First-principles data

PET-OMat-S (machine-learned potential) predicts that a TiMo4(110) slab (I4/m) (d_slab = 5.0 Å) has an E_surf of 3.1 J/m².
r2SCAN+rVV10 gives a two-dimensional crystal of α-tin monoxide (P4/nmm) (1-layer-thick film) a cleavage energy E_cl of 0.5 J/m².
PET-OMat-S (machine-learned potential) gives a neutral vacant Se site in Sc2O2Se (I4/mmm) (45-site supercell, all Δμ = 0 relative to the elemental phases) a defect formation enthalpy ΔH_f of 3.0 eV.
DFT-r2SCAN predicts that the (010) surface of BaZnF4 (Cmc21) (21.8 Å film) has an ionization potential (IP) of 7.5 eV.